Simulation summary

With r²SCAN, we obtain for Ir incorporated on the Si sublattice in beta-Si3N4 [P63/m, No. 176] (net spin 0 μB at charge +1 and 1 μB at charge 0) (remark: this method missed its lab check) a transition level above valence band (+1/0) of 1.16 eV and a transition level below conduction band (+1/0) of 3.83 eV.
Calculations on As incorporated on the Al sublattice in ScAl7N8 [Cm, No. 8] (an ordered alloy, on the 2a site with 4 N neighbours at a mean 1.91 Å) with G0W0@r2SCAN + r2SCAN relaxation energies (remark: a charge may not be stable; an unsure finite-size correction; the host's gap may be too narrow; not converged with the cell's size; not checked against measurements) yield a transition level above valence band (-2/-3) of 5.69 eV and a transition level above valence band (-3/-4) of 5.56 eV.
Calculations on the complex formed by interstitial H and B incorporated on the Si sublattice in HfSiO4 [I41/amd, No. 141] (in its lowest form at each charge) with r²SCAN (remark: the pair may not be bound; not checked against measurements) yield a transition level above valence band (0/-2) of 4.85 eV, a pressure coefficient of the transition level's height above the valence band (0/-2) of 18 meV/GPa and a pressure coefficient of the transition level's depth below the conduction band (0/-2) of 7 meV/GPa.
Calculations on a nitrogen–boron divacancy in c-BN (in its lowest form at each charge) with r²SCAN (remark: not checked against measurements) yield a transition level above valence band (-1/-2) of 2.37 eV, a pressure coefficient of the transition level's height above the valence band (-1/-2) of 6 meV/GPa and a pressure coefficient of the transition level's depth below the conduction band (-1/-2) of -2 meV/GPa.
Calculations on Sc substitutional at the W site of freestanding single-layer 2H-WSe2 with r2SCAN+rVV10 + spin-orbit coupling (remark: such values missed their lab check) yield a transition level above valence band (+1/0) of -0.28 eV, a transition level below conduction band (+1/0) of 1.69 eV, a transition level relative to the vacuum level (+1/0) of -5.37 eV, a transition level above valence band (0/-1) of 0.55 eV, a transition level below conduction band (0/-1) of 0.86 eV and a transition level relative to the vacuum level (0/-1) of -4.54 eV.
Calculations on interstitial F next to interstitial H in monoclinic HfO2 [P21/c] (net spin 0 μB at charge 0 and 1 μB at charge -1) with r²SCAN (remark: one charge is never the lowest (negative U); one charge would lose its carrier to a band; this method missed its lab check) yield a transition level above valence band (0/-1) of 4.71 eV and a transition level below conduction band (0/-1) of -0.13 eV.
Calculations on the complex formed by B incorporated on the C sublattice and B incorporated on the C sublattice in 4H-SiC (in its lowest form at each charge) with HSE (remark: not checked against measurements) yield a transition level above valence band (0/-1) of 1.15 eV, a pressure coefficient of the transition level's height above the valence band (0/-1) of 7 meV/GPa and a pressure coefficient of the transition level's depth below the conduction band (0/-1) of -5 meV/GPa.
With r2SCAN+rVV10, we obtain for Si substitutional at the W site of freestanding single-layer 2H-WS2 (remark: such values missed their lab check) a transition level above valence band (+1/0) of -0.02 eV, a transition level below conduction band (+1/0) of 2.00 eV, a transition level relative to the vacuum level (+1/0) of -5.97 eV, a transition level above valence band (0/-1) of 1.12 eV, a transition level below conduction band (0/-1) of 0.85 eV and a transition level relative to the vacuum level (0/-1) of -4.83 eV.
With rev-vdW-DF2, we obtain for substitutional Au on the S site in freestanding 1T-SnS2 monolayer (remark: a carrier spreads over the cell; such values missed their lab check) a transition level above valence band (+1/0) of 1.14 eV, a transition level below conduction band (+1/0) of 0.35 eV and a transition level relative to the vacuum level (+1/0) of -5.81 eV.
With HSE, we obtain for Ga incorporated on the Si sublattice in GeSi3 [P-4m2, No. 115] (an ordered alloy, on the 2g site with 2 Si + 2 Ge neighbours at a mean 2.38 Å) (remark: may be too deep; this method missed its lab check) a transition level above valence band (0/-1) of 0.22 eV and a transition level below conduction band (0/-1) of 0.71 eV.
Calculations on Ta incorporated on the Ga sublattice in CuAu-ordered GaAlAs2 (an ordered alloy) with r2SCAN with HSE06 band edges (remark: spin-orbit coupling matters here, and is left out; less sure for a partly filled d or f shell) yield a transition level above valence band (+2/+1) of 0.34 eV, a transition level below conduction band (+2/+1) of 1.51 eV, a transition level above valence band (+1/0) of 0.85 eV and a transition level below conduction band (+1/0) of 1.00 eV.
Calculations on Ga incorporated on the As sublattice in α-As2Se3 (on the 4e site with 3 Se neighbours at a mean 2.42 Å) with r2SCAN+rVV10 with HSE06 band edges (remark: a charge may not be stable; a lower state may be missing) yield a transition level above valence band (0/-2) of 1.92 eV and a transition level below conduction band (0/-2) of 0.08 eV.
Calculations on Zr interstitial inside the layer of free-standing monolayer 1T-ZrS2 with dielectric-dependent range-separated hybrid r2SCAN (remark: the same atoms are lower as another defect; such values missed their lab check) yield a transition level above valence band (+1/0) of 2.13 eV, a transition level below conduction band (+1/0) of 0.72 eV and a transition level relative to the vacuum level (+1/0) of -5.37 eV.
Calculations on F on a lattice site in diamond (C) (net spin 0 μB at charge +1 and 1 μB at charge 0) with HSE yield a transition level above valence band (+1/0) of 1.24 eV and a transition level below conduction band (+1/0) of 4.06 eV.
Calculations on Ta on Ga's site in β-Ga2O3 [C2/m] (on the 4i site with 6 O neighbours at a mean 2.00 Å) with r2SCAN with HSE06 band edges + a polaron self-interaction correction (remark: a lower state may be missing; spin-orbit coupling matters here, and is left out; less sure for a partly filled d or f shell; the host's gap may be too narrow) yield a transition level above valence band (+2/+1) of 3.29 eV and a transition level below conduction band (+2/+1) of 0.91 eV.
Calculations on an adatom of K on free-standing monolayer InSe with HSE (remark: a shallow level, mostly set by the cell's size; depends on the cell's size; such values missed their lab check) yield a transition level above valence band (+1/0) of 1.91 eV, a transition level below conduction band (+1/0) of 0.36 eV and a transition level relative to the vacuum level (+1/0) of -4.52 eV.
Calculations on interstitial Cl in diamond cubic Si with DD-RSH-CAM + a hydrogenic model with r2SCAN's band mass (remark: a lower state may be missing; this method missed its lab check) yield a transition level above valence band (+1/0) of 1.06 eV and a transition level below conduction band (+1/0) of 0.03 eV.
With HSE, we obtain for W_N (inner site) in free-standing monolayer WSi2N4 (remark: such values missed their lab check) a transition level above valence band (+1/0) of 0.39 eV, a transition level below conduction band (+1/0) of 2.25 eV, a transition level relative to the vacuum level (+1/0) of -5.09 eV, a transition level above valence band (0/-1) of 1.87 eV, a transition level below conduction band (0/-1) of 0.77 eV and a transition level relative to the vacuum level (0/-1) of -3.61 eV.
With HSE, we obtain for Mg incorporated on the Al sublattice in α-AlF3 [R-3c, No. 167] (remark: a lower state may be missing; the carriers may be the host's own; a charge may not be stable; the host's gap may be too narrow; not checked against measurements) a transition level above valence band (+1/0) of 0.57 eV and a transition level below conduction band (+1/0) of 9.96 eV.
With HSE, we obtain for Se incorporated on the O sublattice in InGaZnO4 [P2/m, No. 10] (with its cations ordered, on the O site with 2 Ga + 2 Zn neighbours at a mean 2.03 Å, net spin 1 μB at charge +3 and 0 μB at charge +2, in a metastable form at charge +3) (remark: one charge is never the lowest (negative U); one charge would lose its carrier to a band) a transition level above valence band (+3/+2) of -0.07 eV and a transition level below conduction band (+3/+2) of 3.09 eV.
With HSE, we obtain for interstitial C in YAl3N4 [Cm, No. 8] (an ordered alloy) (remark: a lower state may be missing; the host's gap may be too narrow; this method missed its lab check) a transition level above valence band (+4/+2) of 0.81 eV, a transition level below conduction band (+4/+2) of 2.93 eV, a transition level above valence band (+2/+1) of 1.86 eV, a transition level below conduction band (+2/+1) of 1.88 eV, a transition level above valence band (-1/-2) of 3.02 eV and a transition level below conduction band (-1/-2) of 0.72 eV.
Calculations on a-Ga-Zn-O (Ga:Zn = 1:5) containing an O_i defect (at a site where it rests at charge 0 as a peroxide ion, with O bonded to Zn at 1.94 Å, Zn at 2.00 Å, and O bonded to Zn at 1.96 Å, Zn at 1.97 Å) with r²SCAN (remark: a learned potential made the glass; not checked against measurements, and a related check on crystals missed; one site in one model) yield a transition level above valence band (0/-2) of 0.48 eV.
Calculations on K incorporated on the In sublattice in cubic InP [F-43m, No. 216] with HSE (remark: a charge may not be stable; not converged with the cell's size) yield a transition level above valence band (0/-1) of 0.70 eV, a transition level below conduction band (0/-1) of 0.72 eV, a transition level above valence band (-1/-2) of 0.93 eV and a transition level below conduction band (-1/-2) of 0.49 eV.
With r2SCAN+rVV10 with HSE06 band edges, we obtain for interstitial Ti in rhombohedral Sb2Te3 [R-3m, No. 166] (remark: an unsure finite-size correction; a lower state may be missing; spin-orbit coupling matters here, and is left out; less sure for a partly filled d or f shell; a charge may not be stable; this method missed its lab check) a transition level above valence band (+3/+2) of 0.10 eV and a transition level below conduction band (+3/+2) of 0.33 eV.
Calculations on substitutional Ru on the Hf site in freestanding 1T-HfS2 monolayer with r2SCAN+rVV10 (remark: the carrier is lower when delocalised; an unsure charge correction; such values missed their lab check) yield a transition level above valence band (+2/+1) of -1.09 eV, a transition level below conduction band (+2/+1) of 2.71 eV and a transition level relative to the vacuum level (+2/+1) of -7.79 eV.
With HSE, we obtain for free-standing 2H-MoTe2 monolayer containing Nb_Mo beside V_Te (remark: such values missed their lab check) a transition level above valence band (0/-1) of 0.54 eV, a transition level below conduction band (0/-1) of 1.03 eV and a transition level relative to the vacuum level (0/-1) of -4.67 eV.
With r2SCAN+rVV10, we obtain for an adatom of O on free-standing monolayer 1T-HfSe2 (remark: the same atoms are lower as another defect; such values missed their lab check) a transition level above valence band (0/-2) of 1.23 eV, a transition level below conduction band (0/-2) of -0.28 eV and a transition level relative to the vacuum level (0/-2) of -4.67 eV.
With DD-RSH-CAM, we obtain for In incorporated on the Li sublattice in ferroelectric LiNbO3 [R3c, No. 161] a transition level above valence band (+2/+1) of 5.12 eV and a transition level below conduction band (+2/+1) of 1.17 eV.
With HSE, we obtain for interstitial H in zincblende SiGe (an ordered alloy, in its lowest form at each charge) (remark: not checked against measurements) a transition level above valence band (+1/-1) of 0.50 eV, a pressure coefficient of the transition level's height above the valence band (+1/-1) of -29 meV/GPa and a pressure coefficient of the transition level's depth below the conduction band (+1/-1) of 12 meV/GPa.
With DD-RSH-CAM, we obtain for S incorporated on the O sublattice in m-ZrO2 (on the 4e site with 3 Zr + 1 O neighbours at a mean 2.21 Å) a transition level above valence band (+4/+2) of 2.28 eV, a transition level below conduction band (+4/+2) of 4.01 eV, a transition level above valence band (+2/0) of 2.86 eV, a transition level below conduction band (+2/0) of 3.43 eV, a transition level above valence band (0/-2) of 5.90 eV and a transition level below conduction band (0/-2) of 0.38 eV.
With DD-RSH-CAM, we obtain for interstitial Si in In3AlAs4 [P-43m, No. 215] (an ordered alloy) (remark: a charge may not be stable; a lower state may be missing; the guest may have taken a host atom's site; spin-orbit coupling matters here, and is left out; this method missed its lab check) a transition level above valence band (+4/+2) of 0.21 eV and a transition level below conduction band (+4/+2) of 0.95 eV.
Calculations on Ru incorporated on the Y sublattice in C-type Y2O3 (on the 8a site with 6 O neighbours at a mean 2.28 Å) with HSE (remark: less sure for a partly filled d or f shell; a charge may not be stable; the carriers may be the host's own; the host's gap may be too narrow) yield a transition level above valence band (-3/-4) of 5.60 eV and a transition level below conduction band (-3/-4) of 0.05 eV.